{"compound": "R-3m KPrO2(10-14) on P21/c Sr2B2O5(001)", "method": "r²SCAN+rVV10 with HSE06 band edges", "remark": "4f levels left out", "VBO (KPrO₂ − Sr₂B₂O₅) [eV]": 0.90, "CBO (KPrO₂ − Sr₂B₂O₅) [eV]": -0.24}